Si, substitutional Te paired with C in an interstitial position, net magnetization 0 μB (q = +2), 1 μB (q = +1) | r2SCAN + one-dimensional multiphonon theory with HSE06 coupling (remark: the carrier changes its orbital on the way; such values missed their lab check badly, and real capture can be far faster) | direct non-radiative multiphonon capture cross-section for holes at room temperature, defect initially in charge state +1 3.1e-21 cm²
h-BN [P63/mmc], O at the N position paired with Si at the B position, at the measured lattice, charge -1, spin 1/2, about C1 symmetry, nucleus: B with 3 N at 1.43 to 1.46 Å, 2.98 Å from the atom with the most spin | HSE06 (remark: this charge is never the stable one; in a test radical the isotropic part was over 25% off the all-electron value) | ¹¹B isotropic HFCC 0.91 MHz | axial part b of the boron-11 hyperfine tensor (where A∥ = a + 2b) 2.09 MHz
GaAs (gallium arsenide), Cr at the Ga position, ground-state structure at each charge state q | HSE06 | formation energy change ΔE_form of the defect in charge state 0 for a -1.5% hydrostatic change in cell volume 8 meV | formation energy change ΔE_form of the defect in charge state 0 for a +1.5% hydrostatic change in cell volume -9 meV | ΔEf at -2% biaxial strain in the (001) plane, lowest-energy defect orientation, q = 0 -113 meV | ΔEf at +2% biaxial strain in the (001) plane, lowest-energy defect orientation, q = 0 -90 meV | formation energy at -1% strain under [110] uniaxial stress relative to the unstrained crystal, charge state 0, energetically most favourable orientation -17 meV | formation energy at +1% strain under [110] uniaxial stress relative to the unstrained crystal, charge state 0, energetically most favourable orientation -55 meV
W [Im-3m], randomly distributed substitutional Ag on W sites, concentration of 3.0 per 100 host sites | LDA on PBEsol geometries | electronic density of states at the Fermi energy, N(EF) 0.49 states/(eV atom)
β-ZrF4(-111) surface, ligand transfer F* + SiCl3(CH3) → Cl* + SiFCl2(CH3), which hands Cl to a top Zr atom (originally bonded to 6 F), lateral cell area of 1.80 nm² | RPBE//r2SCAN+rVV10 (remark: not checked against measurements) | E_ads before reaction (negative = bound) 0.49 eV | reaction energy at infinite separation of both reactants and products -0.10 eV | reaction energy from the separated reactants to the adsorbed products, before desorption 0.26 eV | product desorption energy -0.36 eV
gas-phase protolysis MoH2(EtCp)2 + HCl → MoH2(EtCp)Cl + EtCpH, EtCpH: 1-ethylcyclopentadiene | ωB97X-D3(BJ) | activation entropy ΔS‡ at 298 K and 1 bar for the singlet pathway from isolated reactants -154.0 J/(mol K) | zero-point vibrational energy contribution to the enthalpy of activation from separated reactants along the singlet path 12.6 kJ mol⁻¹
hafnon (HfSiO4), antisite Si on the Hf sublattice paired with antisite Si on the Hf sublattice, charge +3, spin 3/2, about C1 symmetry, nucleus: Si with 4 O at 1.60 to 1.67 Å, part of the defect, 4.03 Å from the atom with the most spin | HSE06 (remark: the isotropic part lacks core polarization) | isotropic ²⁹Si hyperfine parameter A_iso 0.10 MHz | axial component b of the ²⁹Si hyperfine tensor (A∥ = a + 2b) -0.17 MHz
Cl at the [1-210](20-21) STGB in hcp Ru (tilt axis [1-210], boundary plane (20-21)), 1 solute atom per 0.72 nm² | RPBE (remark: only its sign in r2SCAN was checked against measurements) | Rice-Wang embrittlement energy per solute atom, signed negative for embrittlers and positive for cohesion enhancers, solute not redistributed after cleavage -3.99 eV
hexagonal La2O3 with a bare (0001) surface, O atom (bonded to C, and to 2 La of the surface) of intact adsorbed HCOOH, adsorption density 0.83 nm⁻² | PBEsol ΔSCF on r2SCAN+rVV10 geometries (remark: its lab check passed, but had no case like this; the substrate's O line converged slowly; at best metastable, as a reacted form is lower; a bond of the surface opens; a little less sure, as it converged slowly) | oxygen 1s core-electron binding energy shift (ΔCEBE) from the same level in the substrate 1.85 eV
metathesis reaction Mo(CH2CHCH2)4 + Al(CH3)3 → Mo(CH2CHCH2)3(CH3) + Al(CH2CHCH2)(CH3)2 in the gas phase | transition-state theory with Eckart tunneling on r2SCAN-D4//ωB97X-D3(BJ) (remark: not checked against measurements; part of the path wasn't followed, so the barrier may be higher) | log10 rate constant (cm3 molecule-1 s-1, 100 °C, high-P limit) -24.2 | log10 rate constant (cm3 molecule-1 s-1, 200 °C, high-P limit) -22.2 | log10 rate constant (cm3 molecule-1 s-1, 300 °C, high-P limit) -20.8 | log10 rate constant (cm3 molecule-1 s-1, 400 °C, high-P limit) -19.8
the reaction MoF6* → MoF5* + F* on Mo(110) precovered with 14.3 Al per nm², 1.12 nm² cell | harmonic transition-state theory on RPBE//rev-vdW-DF2 (remark: the saddle is mainly another motion than the bond's breaking; may be too fast, as any rise to the separated fragments isn't counted) | log10 of the reactive sticking probability at 300 °C 0.0
Si40C44H60 model of a-SiC:H at 42 at% H, reaction Si-Si + HBr → Si-Br + H-Si of one molecule with one Si-Si bond, at one 2.39 Å bond picked as typical, with the attacked Si bonded to 1 H, 2 C and 1 Si, and the leaving Si to 2 C and 2 Si at angles of 95°, 115° and 130° to the bond, with the molecule beside it, before it reacts | r2SCAN+rVV10 (remark: the glass is a bond-switching model) | Si(attacked)–Si(leaving) distance 2.38 Å | interatomic distance from the attacked Si center to the Br of the reacting molecule 4.36 Å | d(Br_molecule–H_transferred) 1.44 Å | distance of the transferred hydrogen atom from the leaving silicon atom 7.16 Å